{"formula": "Y substituting for W in amorphous W39Si23N38", "case": "mean across local environments, one per site", "xc": "RPBE on r2SCAN geometries", "remark": "not checked against measurements; a learned potential made the glass; some hops don't start from their lowest state; sites were chosen for an easy hop of the host's atom", "hopping barrier to a neighbouring vacant W site [eV]": 1.13}